| crystal | space group | system | experimental value | theory | remark | result |
|---|---|---|---|---|---|---|
| orthorhombic La4Pt3Ni | Pmm2, No. 25 | neutral La vacancy defect (next to 1 Ni and 6 Pt), 32 atoms/cell | - | r2SCAN | - | mean outward shift of the defect site's first shell of neighbours 0.133 Å; largest shift of a host atom 0.419 Å |
| tetragonal HfTaN | P4/nmm, No. 129 | Zr dopant on a Ta site, 1 of 8 replaced | - | r2SCAN | - | lattice constant a 3.301 Å; lattice constant c 7.837 Å; mean distance from the doped site to its nearest neighbour 2.188 Å; change in volume per atom 1.056 % |
| VWTaC3 | P3m1 | Cr substituting for V, 1 in 4 | - | HSE06 | doubtful: the cells may be in different spin or electronic states, so their differences needn't come from the stated change | density of states within about 0.4 eV of the Fermi level 0.247 states/eV per atom; net spin moment of the cell 5.655 μB |
| rhombohedral CaYSeS(11-20) surface | R3m, No. 160 | t_film = 7.9 Å | - | HSE06 | - | density of states within about 0.2 eV of the Fermi level 0.462 states/eV per atom |
| tetragonal Ru2Al3 | I4/mmm, No. 139 | As dopant on an Al site (next to 9 Al and 5 Ru), 1 of 27 replaced | - | PBEsol | - | density of states within about 0.4 eV of the Fermi level 0.318 states/eV per atom |
| Sc4AsTe3 | I4/mmm | (100) surface, 8.5 Å film | - | r2SCAN | - | surface energy 0.43 J/m² |
| monoclinic ordered GaP0.5Sb0.5(0 1 0) surface | Cm, No. 8 | t_film = 8.2 Å | - | PBEsol+D3(BJ) | - | electron affinity 3.93 eV |
| LaRhGe | C2/m | (001) surface, 10.4 Å film | - | HSE06 | - | work function 2.53 eV |
| Mn3Pd7 | C2/m | (100) surface, 20.3 Å film | - | MACE-MPA-0 (machine-learned potential) | not the ground state | surface energy 1.48 J/m² |
| Cu2Al | - | thin (001)-oriented layer, thickness of about 11 Å, with substitution of the outermost Al by Ag | - | PBEsol | - | calculated band gap 0.00 eV |
| orthorhombic LaNiGe2 | Pnma, No. 62 | - | - | r2SCAN | - | lattice constant a 7.000 Å; lattice constant b 4.218 Å; lattice constant c 10.60 Å; density 7.276 g/cm³; mean distance to the nearest neighbour 2.558 Å; shortest distance between two atoms 2.337 Å |
| tetragonal Ca3ScAu4 | P4/mmm, No. 123 | Zn dopant on an Au site (14-fold site), 1 of 16 replaced | - | SG4 | doubtful | density of states within about 0.4 eV of the Fermi level 0.609 states/eV per atom |
| orthorhombic FeGeOSe | Pca21, No. 29 | two-dimensional structure, thickness of 2 layers | - | BEEF-vdW | not the ground state | net magnetic moment 1.00 μB per atom |
| Na2TiO3 | - | thin (001)-oriented layer, thickness of about 8 Å, with substitution of the outermost Na by K | - | MGGAC | - | electron affinity 0.36 eV |
| tetragonal RhCo(1 1 0) surface | I41/amd, No. 141 | t_film = 10.2 Å | - | BLYP | - | work function 3.95 eV |
| monoclinic arsenic(III) oxide | C2, No. 5 | - | As2O3 (phase not stated): band gap = 4.0 eV | HSE06+D3(BJ) | - | calculated band gap 4.51 eV |
| monoclinic Na2ZnO2 | P21/c, No. 14 | Li dopant on a Na site (site 1 of 2), 1 of 16 replaced | - | r2SCAN | - | lattice constant a 7.627 Å; lattice constant b 5.935 Å; lattice constant c 5.678 Å; change in volume per atom -1.196 % |
| rhombohedral KBa2TlI6 | R3, No. 146 | neutral I vacancy defect (site 1 of 2), 30-atom simulation cell, with respect to the elemental phases | - | r2SCAN | - | formation energy 3.70 eV |
| orthorhombic BaSbO2Cl(1 0 0) surface | Cmcm, No. 63 | t_film = 8.7 Å | - | HSE06 | - | ionization potential 6.30 eV |
| TiNbGe | P-62m | neutral Ge vacancy (9-fold site), 27-atom cell, from the pure elements | - | PBEsol | - | formation energy 3.26 eV |
| Sc3In2Se6 | - | thin (010)-oriented layer, thickness t ≈ 12 Å (ordered-cell indices), Bi substitution at the outermost In sites | - | HSE06 | - | density of states within about 0.2 eV of the Fermi level 0.232 states/eV per atom |
| orthorhombic Ca5Si2Bi | Fmmm, No. 69 | neutral Bi vacancy defect, 32-atom simulation cell, with respect to the elemental phases | - | PET-OMAD-S (machine-learned potential) | - | formation energy 3.03 eV |
| monoclinic ordered BeHg0.5Zn1.5S3(1 0 0) surface | C2, No. 5 | t_film = 5.6 Å | - | r2SCAN | - | surface energy 0.59 J/m² |
| cubic ScZrNi2(1 1 0) surface | Fm-3m, No. 225 | t_film = 11.1 Å | - | PBEsol | - | surface energy 1.53 J/m² |